When the Sr<sub>2</sub>Au<sub>4</sub>GaSi<sub>3</sub>(100) surface (P-4m2) (outermost layer SrAu<sub>2</sub>Si<sub>2</sub>, subsurface SrAu<sub>2</sub>GaSi) is calculated with r²SCAN, the vacuum work function is 3.9 eV.

We ran r²SCAN on the C14 TiFe<sub>2</sub>(10-10) surface (outermost layer Ti<sub>2</sub>Fe, subsurface 2 Fe) and found that its vacuum work function is 4.1 eV.

When the Ba<sub>5</sub>Bi<sub>2</sub>P(100) surface (C2/c) (outermost layer a half layer of Ba, subsurface Ba and Bi) is calculated with r2SCAN+rVV10, the vacuum work function is 2.1 eV.

We ran r²SCAN on the ScCo<sub>6</sub>Ge<sub>6</sub>(10-11) surface (P-62m) (outermost layer Ge, subsurface Co) and found that its vacuum work function is 4.8 eV.

When the TbZrSb(101) surface (I4/mmm) (outermost layer a half layer of Zr, subsurface Tb) is calculated with r2SCAN+rVV10, the vacuum work function is 3.0 eV.

When the Cu<sub>3</sub>VSe<sub>4</sub>(111) surface (P-43m) (outermost layer 3 Cu, subsurface Se) is calculated with r²SCAN, the vacuum work function is 5.8 eV.

When the MnP-type PdSi(001) surface (Pnma) (outermost layer Si, subsurface Pd) is calculated with r²SCAN, the vacuum work function is 4.8 eV.

When the Zr<sub>5</sub>Si<sub>2</sub>Te(110) surface (I4/mcm) (outermost layer 2 Zr, subsurface Si) is calculated with r²SCAN, the vacuum work function is 3.3 eV.

We ran r²SCAN on the LaNiCuSi<sub>2</sub>(001) surface (P4/nmm) (outermost layer Ni, subsurface 2 Si) and found that its vacuum work function is 4.6 eV.

When the Y<sub>5</sub>ScMg<sub>4</sub>(100) surface (P4/mmm) (outermost layer ScMg<sub>4</sub>, subsurface 5 Y) is calculated with r²SCAN, the vacuum work function is 3.4 eV.

We ran r²SCAN on the BaIrIn<sub>2</sub>(010) surface (Cmcm) (outermost layer Ba, subsurface 2 In) and found that its vacuum work function is 2.0 eV.

When the ErRuSi(001) surface (Pnma) (outermost layer Er, subsurface Si) is calculated with r²SCAN, the vacuum work function is 2.8 eV.